Nb in Im-3m, free-standing 1.17 nm thick (110) film, 5 atomic layers, with 6.4 F atoms/nm² adsorbed in an ordered layer on the top face, 300 K, current along [1-1-1] | RPBE on rescaled r2SCAN geometries (remark: not checked against measurements) | conductance per unit width in the ballistic limit 16.8 G₀/nm | conductance per unit cross-section in the ballistic limit 1.10 ×10¹⁵ S/m² | ballistic G/A as a fraction of the bulk value 0.600 | σ/σ_bulk (same constant τ) 0.391 | G_bal/G_bal,clean along the same crystal direction 0.816
bixbyite diindium trioxide in Ia-3, Rh replacing In (Rh_In), charge +1, spin 1/2, on the In site with 6 O at a mean 2.18 Å, about Ci symmetry, nucleus: In with 6 O at 2.13 to 2.27 Å, 3.34 Å from the atom with the most spin, mean of 2 alike | HSE06 | ¹¹⁵In nuclear quadrupole coupling constant 157 MHz | EFG asymmetry (Vxx − Vyy)/Vzz 0.61 | spin density integrated over the atom's Voronoi cell -0.001 electrons | atomic s spin population ρs (PAW sphere) -0.001 electrons
a 6-atom Ag cluster on β-Si3N4(10-10) with 4.5 NH2 and 4.5 NH per nm², lowest form found, unreacted with the surface | r2SCAN+rVV10 (remark: this method missed its lab check; may include a change of the surface itself) | cluster binding energy per atom vs. separated adatoms on the surface (positive = bound) 1.25 eV | single-atom removal energy, referenced to an isolated adatom on the surface 1.61 eV | E_f/atom, referenced to the bulk metal 1.20 eV | mean adsorption energy per atom relative to free atoms (positive = exothermic) 1.97 eV | energy required to break up into separate 4- and 2-atom clusters on the surface 0.36 eV | energy required to break up into separate 3- and 3-atom clusters on the surface 1.05 eV
In/Y co-doped zinc-blende AlN (12.5% In and 12.5% Y, as fractions of cation sites), stress-free, Al36In6Y6N48 SQS supercell, one configuration | GGA-PBEsol (remark: not checked against measurements) | energy relative to the wurtzite phase 52.6 meV per formula unit